Pt2SeS in #123 by MACE-MPA-0 (machine-learned potential) => V/N 17.9 Å³ per atom
TiWMo2Si2Ge6 in #44 by PBEsol => V/N 14.6 Å³ per atom